Simulation summary

Task: estimate the r²SCAN result for As1 Bi3 Ga4 (No. 160).
Answer: volume per atom 30 Å^3/atom

Task: estimate the r2SCAN+SOC result for Au1 In2 Sc3 (No. 123).
Answer: electronic density of states near the Fermi level (within about 0.2 eV) 0.827 states/eV per atom